Computed values

Calculations on RbNa₂CuO₂ (space group Pnnm, no. 58) with PBEsol yield a K_0 of 35 GPa.
With SCAN, we obtain for FePtNi2 (space group P4/mmm) (remark: doubtful: it includes the strain energy of another functional's geometry) a formation enthalpy of -0.32 eV/atom.
Calculations on TiZr₅ (space group C2/m, no. 12) with PBEsol yield an elastic Debye temperature θ_D of 216.5 K.
With PBEsol, we obtain for ZnSnF₆ (space group R-3, no. 148) (+3% biaxial (0001) strain at constant perpendicular cell length) (remark: without LO-TO splitting) a top zone-centre optical mode of 598 cm-1.
Calculations on ScYN2 (space group P-3m1) with PBEsol yield a formation enthalpy of -1.94 eV/atom.
With PET-OMAD-S (machine-learned potential), we obtain for Ag₂CdHfSe₂Te₂ (space group Fmm2, no. 42) a formation enthalpy of -0.39 eV/atom.
With PBEsol, we obtain for KNa₂As (space group Pmmn, no. 59) an elastic Debye temperature θ_D of 223.2 K.
With r²SCAN, we obtain for SrInAlTe₄ (space group P4/nbm, no. 125) a formation enthalpy of -0.97 eV/atom.
Calculations on Ca2Mg3Pd2 (space group C2/m) (-1% biaxial strain in the (001) plane) with HSE06 yield an average volume per atom of 22.9 Å3/atom.
Calculations on Zn8Te7S (space group P3m1) with PET-OMat-S (machine-learned potential) yield a K_0 of 45 GPa.
With LAK, we obtain for K₂ThGeSeS₃ (space group Pm, no. 6) a calculated electronic band gap of 2.11 eV.
With LDA (VWN), we obtain for AuAgBi₄ (space group P4/mmm, no. 123) a N(E) within ~0.2 eV of E_F of 0.316 states/eV per atom.
Calculations on ilmenite-type MnNiO₃ (biaxially strained by -2% in the (0001) plane) with HSE06 (remark: without LO-TO splitting) yield a top zone-centre optical mode of 721 cm-1.
With r²SCAN, we obtain for MnRu₂Sb (space group Fm-3m, no. 225) an a-axis length of 6.204 Å, a mass density of 10.54 g/cm^3 and an average distance from each atom to its closest neighbor of 2.687 Å. Experimentally, it has a = 6.201 Å (L21, 298 K).
With HSE06, we obtain for CsMgI₃ (space group P6₃/mmc, no. 194) a calculated electronic band gap of 4.33 eV. Experiment gives it a band gap of 4.8 eV (CsNiCl3 type, approximate value).
With PBEsol, we obtain for Ta₂CrMn₂Re (space group C2/m, no. 12) (remark: without LO-TO splitting) a top zone-centre optical mode of 363 cm-1.
With PBEsol, we obtain for SrHgIn₂Ge (space group I4mm, no. 107) (biaxially strained by -0.8% in the (110) plane) an elastic strain energy of 0.499 meV per atom and a mean in-plane stress (negative in compression) of -0.445 GPa.
With PET-MAD-S 1.6 (machine-learned potential), we obtain for In₄Al₄SbAs₇ (space group R3m, no. 160) a K_0 of 60 GPa.
Calculations on Ba₂P₂O₇ (space group C2/m, no. 12) with HSE06 yield a calculated direct gap E_g,dir of 6.706 eV.
With HSE06, we obtain for LaIrPoO₆ (space group P312, no. 149) (remark: without LO-TO splitting) a top zone-centre optical mode of 674 cm-1.
With HSE06, we obtain for Ca₂H₂BrI (space group P4mm, no. 99) a calculated electronic band gap of 4.62 eV.
Calculations on CsZnBiBr₆ (space group P312, no. 149) with r2SCAN+D3(BJ) yield a lowest Γ-point phonon frequency excluding acoustic modes (imaginary reported as negative) of 23.88 cm-1, an average high-frequency dielectric constant of 3.364, a directionally averaged long-wavelength refractive index of 1.834 and a n_e − n_o of -0.229.
With HSE06, we obtain for Sr₆SeSTe₄ (space group C2/m, no. 12) a calculated electronic band gap of 2.48 eV.
With HSE06, we obtain for K₂BeGeTe₄ (space group I-4, no. 82) (biaxially strained by +3% in the (001) plane) a calculated direct gap E_g,dir of 2.037 eV.